| compound | space group | case | functional | remark | result |
|---|---|---|---|---|---|
| bimolecular oxidative-addition reaction between RhCl3(g) and HCl(g) producing RhHCl4(g) | - | - | PW6B95-D3(BJ)//ωB97X-D3(BJ) | the same calculation in ωB97M-V missed its lab check on transition metals' reaction enthalpies; a ground state's spin is unsure; a species has a lower, rearranged form | molar reaction enthalpy Δ_rH at T = 298 K 60.5 kJ mol⁻¹ |
| single Ru adatom on the Co_0.75Pb_0.25 top layer of Co(0001) | - | - | RPBE | the adatom is metastable, as it's lower once it enters or rearranges the surface; the added element's arrangement is assumed | energy change on exchange with a top-layer atom -1.243 eV |
| IGZO | P2/m | Al-Si pair (Al_Ga–Si_Ga), Ga and Zn ordered in rows, charge +1, C1 but nearly Cs symmetry, local vibrational mode: the 4th highest of 6 | r²SCAN | - | KE(O)/KE(mode) for O at 1.66 Å from defect Si (higher ratio of 2 such atoms) 0.23; modal KE fraction (O neighbour, 1.74 Å from defect Al) 0.22; fraction of the mode's kinetic energy on an O atom 1.66 Å from the defect's Si (smaller fraction of 2 such atoms) 0.22; modal KE fraction (O neighbour, 1.63 Å from defect Si) 0.11; fraction of the mode's kinetic energy localized on the defect's Al atom 0.10; fraction of the mode's kinetic energy localized on the defect's Si atom 0.08 |
| freestanding (011)-oriented Hf0.5Zr0.5O2 thin film 8 cation layers thick, cut from the ferroelectric orthorhombic Pca2_1 phase | - | bulk P ∥ c, alternating Hf/Zr planes, unpassivated, faces labeled by P as cut | r2SCAN+rVV10 | not checked against measurements; the film left that phase as it relaxed, and what it became depends on the search | cation interlayer distance d_1,2, counted from the positive polar face 1.130 angstrom; cation interlayer distance d_2,3, counted from the positive polar face 2.506 angstrom; cation interlayer distance d_3,4, counted from the positive polar face 1.271 angstrom; cation interlayer distance d_4,5, counted from the positive polar face 2.413 angstrom; cation interlayer distance d_5,6, counted from the positive polar face 1.271 angstrom; cation interlayer distance d_6,7, counted from the positive polar face 2.505 angstrom |
| a 6-atom W cluster on bare Si(100), with buckled dimers (p(2×2)) | - | lowest heaped or upright form | r2SCAN+rVV10 | an atom lies within the surface | shortest intracluster W–W distance 2.53 angstrom; nearest-neighbor distance to a surface Si atom 2.45 angstrom; Bader net charge on the supported cluster (positive = electron-deficient) 1.27 e; cluster-projected net spin moment, Hirshfeld scheme 0.5 μB; cluster adhesion energy referenced to the unrelaxed gas-phase cluster in its supported shape (positive means bound) 17.29 eV |
| MoS2 (monolayer) | - | one impact of a neutral 35 eV Ar atom, normal impact on a slab at 0 K, aimed 0.1 Å off center in the widest gap between top atoms, with top S atoms 1.73 and 1.87 Å off the incident axis, signed depth from the topmost host atom, negative outward | r2SCAN molecular dynamics | one trajectory, not a mean | ΔPE at 37.4 fs 20.24 eV; ΔPE at 70.7 fs 23.75 eV; ΔPE at 159.7 fs 25.62 eV; ΔPE at 198 fs 14.77 eV; ΔPE at 217.9 fs 14.53 eV; ΔPE at 259.9 fs 14.28 eV |
| bare Cu(111) | - | reaction [C2H5S]* + Ru(EtCp)2 → EtCp* + [C2H5S]Ru(EtCp) (Ru(EtCp)2 = bis(ethylcyclopentadienyl)ruthenium) at a full inhibitor layer of ethanethiol (bound by EtSH → C2H5S* + ½ H2; 6.1 per nm²), less one molecule per cell,, 1.48 nm² cell | rev-vdW-DF2//r2SCAN+rVV10 | not checked against measurements; a lower path may exist; from a constrained structure, not a true saddle | transition-state energy relative to the separated reactants 3.53 eV; activation energy from the adsorbed state 4.22 eV |
| monoclinic zirconia | - | interstitial H, ground-state structure at each charge state q | HSE06 | not checked against measurements | (+/-) charge transition level above the VBM 4.02 eV; dε(+1/-1)/dP, referenced to the VBM 6 meV/GPa; pressure coefficient of the (+1/-1) transition level relative to the conduction band, as depth below the CBM -9 meV/GPa |
| C DB with three Si nearest neighbours near the interface of SiO2/4H-SiC, polar faces | - | 0.8 Å into the 4H-SiC from interface 2, the C face, (000-1), of 4H-SiC against SiO2, total charge 0, reaction: C-H → bare C + H on a nearby anion | r2SCAN + harmonic transition-state theory | one path at one site in one model; only H's modes are counted; no tunnelling; the same calculation in HSE06 missed its lab check | KIE (k_H/k_D) of the forward reaction at 125 °C 3.2; KIE (k_H/k_D) of the forward reaction at 400 °C 2.1 |
| cubic diamond (carbon) | - | substitutional F impurity, charge 0, spin 3/2, about C3v symmetry, nucleus: F with 1 C at 1.35 Å, part of the defect, 2.02 Å from the atom with the most spin | r2SCAN on HSE06 geometries | a state with opposed spins is lower; not HSE06's ground state | spin density integrated over the atom's Voronoi cell 0.191 electrons |
| reaction Ru(EtCp)2(g) + Al(CH3)3(g) → RuAl(s) + 17/7 cyclo[C(CHCH3)CHCHCHCH](g) + 53/14 H2(g) | - | - | r2SCAN+rVV10//rev-vdW-DF2 | this method missed its lab check, putting depositions too far uphill | electronic energy change of the reaction, ΔE 3.26 eV; thermodynamic driving force as ΔG of reaction at 200 °C, each gas at 1 bar 0.05 eV; thermodynamic driving force as ΔG of reaction at 300 °C, each gas at 1 bar -0.47 eV; thermodynamic driving force as ΔG of reaction at 400 °C, each gas at 1 bar -1.00 eV |
| the reaction CH3* → CH2* + H* on Mo/N-terminated β-Mo2N(001) | - | - | rev-vdW-DF2 | - | C-H bond length in the transition state (breaking bond) 1.70 angstrom; imaginary frequency of the transition state (magnitude, rigid slab) 789 cm^-1; Bader charge on the adsorbate in the transition state (net) -0.73 e; ΔE_ZPE‡ for the forward reaction -0.15 eV |